Simulation summary

1. LiSmSn in P6_3mc: DFT-r2SCAN resistivity–mean free path product along the worst axis 81.8 ×10⁻¹⁶ Ω m²
2. HfPd4Pt4 in I4/mmm: DFT-r2SCAN resistivity–mean free path product along the worst axis 8.80 ×10⁻¹⁶ Ω m²
3. Zr3Fe2Co in P4/mmm: DFT-r2SCAN resistivity–mean free path product along the worst axis 13.3 ×10⁻¹⁶ Ω m², spin polarization of the current 37 %
4. YSeS in P2_1/c: DFT-r2SCAN resistivity–mean free path product along the worst axis 553 ×10⁻¹⁶ Ω m²